Q: What does r²SCAN molecular dynamics give for the recoil ejection of H from the surface of 4H-SiC(0001), with one OH on each top Si atom (kick along the outward normal to the H atom, which has 1 H-O bond to the surface and is outermost, 0.98 nm² cell at 0 K, one trajectory after a recoil of 6.218 eV)?
A: The site-projected magnetic moment of the H (atomic spheres) at 1.63 fs is 0.00 μ_B, the site-projected magnetic moment of the H (atomic spheres) at 3.71 fs is 0.00 μ_B, the site-projected magnetic moment of the H (atomic spheres) at 8.23 fs is 0.30 μ_B, the site-projected magnetic moment of the H (atomic spheres) at 16.05 fs is 0.38 μ_B, the site-projected magnetic moment of the H (atomic spheres) at 23.72 fs is 0.38 μ_B and the site-projected magnetic moment of the H (atomic spheres) at 32.22 fs is 0.38 μ_B.